Simulation summary

compound, space group, case, functional, result
ordered Ta₁.₅Nb₁.₅W, "Imm2, orthorhombic", pressure: 12 GPa, r2SCAN meta-GGA, maximum first-shell Ta–neighbour separation r_max 3.268 Å; dilatation ΔV/V -4.922 %
Fe7Ni, Pmmm, -, r2SCAN meta-GGA, atomic volume 12 A^3/atom
2H-WTe₂, -, -, MN12-SX, calculated E_g^dir 1.347 eV; median energy of optical transitions 4.023 eV
Pt₆TiNb, "P4/mmm, tetragonal", -, MVS, DOS within ~0.2 eV of E_F 1.136 states/eV per atom